Calculated properties

Formula, Space group, Theory, Cell parameter a [Å], Unit-cell edge length b [Å], Lattice parameter c [Å]
CoGa2O4, Imma, HSE06, 5.791, 5.929, 8.350